First-principles data

According to r²SCAN, one Al atom inserted into an a-C:H network containing 36% hydrogen (charge 0, mean over cells) (remark: the glass is a bond-switching model; charge or spin leaves the guest in some cells) has a q<sub>Bader</sub>(Al) at the migration saddle of 1.00 e, a net spin moment at the transition state of migration of 1 μ_B, a nearest-neighbour distance of Al at the migration saddle point of 1.77 Å and an E<sub>strain</sub> of the glass (transition state of migration) of 2.69 eV.
At the r²SCAN on r²SCAN+rVV10 geometries level, a surface Al atom (bonded to 3 O, and to C and Co of the adsorbate; 0.5 Å above the adsorbate-free surface's top heavy atom) beside intact adsorbed dicobalt hexacarbonyl tert-butylacetylene on Al<sub>2</sub>O<sub>3</sub>(0001) (α phase, clean surface) (coverage 0.73 per nm²) (remark: a bond of the surface opens) shows an Al Bader charge (ground state) of 2.46 e and a Bader charge on core-ionised Al, counting the hole's positive charge of 2.76 e.
At the r²SCAN level, niobium trialuminide (I4/mmm, tetragonal) (D022 structure) shows a q<sub>Bader</sub>(Al) on the Al site with 8 Al and 4 Nb nearest neighbours of 0.14 e.
At the r²SCAN on r²SCAN+rVV10 geometries level, an Al atom (in AlCl2; bonded to 2 Cl, and to N and Ti of the surface) of the adsorbed product of the step AlCl3 → AlCl2* + Cl* on bare TiN (100) substrate (coverage 0.86 per nm²) (remark: the product may have lower forms) shows an Al Bader charge (ground state) of 1.53 e, a Bader charge on core-ionised Al, counting the hole's positive charge of 1.35 e and an adsorbate's uptake of Bader electrons in response to core ionisation (overstates the charge transfer) of 0.98.
At the r²SCAN level, a pair made of arsenic-site oxygen and arsenic-site carbon in zinc-blende aluminum arsenide (F-43m, cubic) (charge 0) shows a Bader charge of one Al atom 4.0 Å from the defect center of 1.98 e, a Bader charge of one Al atom 4.2 Å from the defect center of 2.06 e, a ⟨q<sub>Bader</sub>⟩ over 2 As atoms at 5.1 Å from the defect centre of -1.99 e, a ⟨q<sub>Bader</sub>⟩ over 2 As atoms at 5.5 Å from the defect centre of -1.99 e, a Bader charge of one As atom 5.8 Å from the defect center of -1.99 e and a Bader charge of one Al atom 5.9 Å from the defect center of 1.99 e.